Pd3CuAgSb [Pm]
functional: r²SCAN
average DOS within approximately ±0.4 eV of the Fermi level: 0.349 states/eV per atom

TiNbSi4 (titanium niobium silicide) [C2/m, #12], neutral V_Si center (next to 1 Nb, 4 Si and 3 Ti), 36 atoms per supercell
functional: r²SCAN
average DOS within approximately ±0.4 eV of the Fermi level: 0.320 states/eV per atom